Simulation summary

ωB97M-V//ωB97X-D3(BJ) predicts that gaseous MoCl4I has a ground-state spin multiplicity of 2.

transition-state theory on rev-vdW-DF2//r²SCAN+rVV10 gives the reaction HfCp(NMe2)3 → Hf(C5H5)(NMe2)2* + NMe2* (HfCp(NMe2)3 = (cyclopentadienyl)tris(dimethylamido)hafnium) at a full inhibitor layer of CF3COOH (bound by CF3COOH → C2O2F3* + ½ H2; 6.3 per nm²), less one molecule per cell, on clean (0001) facet of Ru (1.57 nm² cell, gas at 10 Pa) (remark: not checked against measurements; an unconfirmed saddle; the adsorbed precursor is ionized, so this holds only at about one per cell; the inhibitors move aside, over an unknown barrier; with estimated vibrations) a log10 of the first-order rate constant for reaction of the adsorbed species, in s⁻¹, at 250 °C of -10.7.